Calculated properties

GGA-PBEsol gives orthorhombic La4SbS3 (Pmmm) a density of states within about 0.4 eV of the Fermi level of 0.517 states/eV per atom.

HISS predicts that a (100)-oriented surface of monoclinic cobalt phosphoselenide (CoPSe) (P21/c) (slab thickness = 5.5 Å) (remark: doubtful: it includes the strain energy of another functional's geometry) has a surface energy of 0.82 J/m².

GGA-PBEsol predicts that the neutral zirconium vacancy (site 2 of 2) in hexagonal Zr4C2SbAs (P-6m2) (32-atom host supercell) has a density of states within about 0.4 eV of the Fermi level of 0.435 states/eV per atom.

HSE predicts that rhombohedral ordered CaAl1.5Ga0.5B2O7 (R3) (remark: doubtful: it includes the strain energy of another functional's geometry) has an energy of mixing from CaAl2B2O7 and CaGa2B2O7 in the R-3c structure of -0.335 meV/atom.

HSE gives substitutional iodine on the selenium site (site 2 of 3) in triclinic Pb7S4Se3 (P1) (sublattice concentration 1/6) (remark: doubtful: it includes the strain energy of another functional's geometry) a substitution energy of 1.30 eV.

r2SCAN+SOC gives substitutional germanium on the silicon site (6-fold site) in trigonal Ti2MoC2Si (P3m1) (sublattice concentration 1/8) (remark: doubtful: the cells may differ in a second way, such as a distortion that only some of them made, so their differences needn't come from the stated change) a substitution energy of 0.06 eV.

r2SCAN-L gives cubic Rb2PtH6 (Fm-3m) (remark: doubtful: it includes the strain energy of another functional's geometry) a formation energy of -0.45 eV per atom.

PET-OMat-S+D3(BJ) (machine-learned potential) predicts that orthorhombic BaSrSi (Pnma) has a shear modulus (Hill average) of 17.46 GPa, a Young's modulus (Hill average) of 43.57 GPa, a Poisson's ratio (Hill average) of 0.248, a longitudinal speed of sound in a polycrystal of 3.591 km/s, a transverse speed of sound in a polycrystal of 2.079 km/s and an elastic Debye temperature of 210.7 K.

MACE-MPA-0 (machine-learned potential) predicts that substitutional indium on the silicon site (13-fold site) in hexagonal Zr5Si4 (P63/mcm) (sublattice concentration 1/16) has a substitution energy of 1.21 eV.

HSE predicts that a (100) film of Ba3Pd7In2 (about 14 Å thick (on the ordered crystal's own axes), with Al for the outermost In) (remark: doubtful: a label or description may not fit the structure that was computed) has a density of states within about 0.2 eV of the Fermi level of 0.378 states/eV per atom.

PET-OMat-S (machine-learned potential) gives hexagonal SrRuGe3 (P63/mmc) a volume of 19.9 Å³ per atom.

r²SCAN predicts that the neutral hafnium vacancy (site 3 of 3) in triclinic Hf3Zr3CN3 (P1) (30-atom host supercell) has a density of states within about 0.4 eV of the Fermi level of 0.435 states/eV per atom.